First-principles data

## PdIr9W2 (P4/mmm)
r²SCAN results
absorption cross section per particle volume (C_abs/V) for a small sphere immersed in water, 400 to 700 nm: 7.2 μm²/μm³
absorption cross section per particle volume (C_abs/V) for a small sphere immersed in water, 700 to 1350 nm: 2.5 μm²/μm³

## RhAl3S6 (R-3)
r²SCAN results
energy above hull (E_hull): 81 meV per atom
cohesive energy (E_coh): 4.40 eV atom⁻¹
density: 3.57 g/cm^3

## Zn2Pt8Ge (C2/m)
r²SCAN results
reflectivity at 450 nm: 57 %
reflectivity at 550 nm: 60 %
reflectivity at 633 nm: 62 %
reflectivity at 650 nm: 63 %

## PdHf4 (I4/mmm)
r²SCAN results
width of the hyperbolic region: 0.00 eV
⟨ε_2^inter⟩ (800–2500 nm): 45

## PtIrRh2 (R-3m), 193Ir Mössbauer parameters
r²SCAN results
Ir IS vs. Ir metal: 0.47 mm/s

## K2PbUO6 (Fm-3m)
r²SCAN results
electron effective mass m_n* (density of states): 41 m_0
conduction-band effective DOS at room temperature: 6.6e+21 cm⁻³
ΔE to next CB: 0.01 eV
hole eff. mass: 1.6 m_0
hole density-of-states effective mass: 11 m_0
valence band effective density of states N_v at room temperature: 9.6e+20 cm⁻³

## Am2Mn2RaO7 (I4/mmm)
r2SCAN+U results
formation enthalpy: -2.71 eV atom⁻¹

## Ga2Cu3Dy (P6/mmm)
r²SCAN results
D(E_F): 0.41 per eV per atom

## FeTa3 (Pm-3n)
r²SCAN results
imaginary part of the dielectric constant due to interband transitions at 0.5 eV: 90
imaginary part of the dielectric constant due to interband transitions at 0.75 eV: 89
imaginary part of the dielectric constant due to interband transitions at 1 eV: 68
imaginary part of the dielectric constant due to interband transitions at 1.25 eV: 54
imaginary part of the dielectric constant due to interband transitions at 1.5 eV: 54
imaginary part of the dielectric constant due to interband transitions at 2 eV: 34

## SnPdSe4 (P2/m)
r2SCAN+rVV10 results
electric field gradient V_zz at Sn: -4.50 ×10²¹ V/m²
quadrupole asymmetry parameter for tin: 0.34

## Al6Ir5Rh (Cmmm)
r²SCAN results
elastic stiffness constant C11: 421 GPa
elastic stiffness constant C12: 143 GPa
elastic stiffness constant C13: 177 GPa
elastic stiffness constant C22: 420 GPa
elastic stiffness constant C23: 177 GPa
elastic stiffness constant C33: 375 GPa

## Y2VPt9 (P4/mmm)
r²SCAN results
average partial charge on yttrium by Bader partitioning: 1.80 e
average partial charge on vanadium by Bader partitioning: 1.44 e
average partial charge on platinum by Bader partitioning: -0.56 e

## MgCuGe2O6 (C2/c)
r2SCAN+U results
energy above hull (E_hull): 36 meV per atom
density: 4.96 g/cm^3

## C9H14CdN3NaO10 (P-1)
r2SCAN+rVV10 results
electric field gradient V_zz at Na: 0.74 ×10²¹ V/m²
quadrupole asymmetry parameter for sodium: 0.80
Na quadrupolar coupling constant C_Q (absolute value): 1.85 MHz
highest-frequency Na NQR line: 1.02 MHz
electric field gradient V_zz at Cd: 5.90 ×10²¹ V/m²
quadrupole asymmetry parameter for cadmium: 0.97

## TeSe2 (Cmmm)
r2SCAN+rVV10 results
D(E_F): 0.16 per eV per atom

## Cs4H2ClF (Imma)
r2SCAN+rVV10 results
minimum cesium–fluorine bond distance d_min: 3.06 Å
minimum cesium–hydrogen bond distance d_min: 3.06 Å
minimum cesium–chlorine bond distance d_min: 3.33 Å